Simulation summary

crystal; system; theory; remark; bond-averaged I-Ti ICOHP for added I atoms with Ti coordination number 1 [eV]; ICOBI-derived mean bond order of I–Ti bonds formed by added I having 1 Ti in the first coordination shell
restructured form of adsorbate-free C54-TiSi2(001) after adsorbing 5.1 I per nm²; 1.57 nm² cell; r²SCAN+rVV10; "a rebuilt layer, which a real surface needn't reach; from a provisional projection"; -3.57; 0.87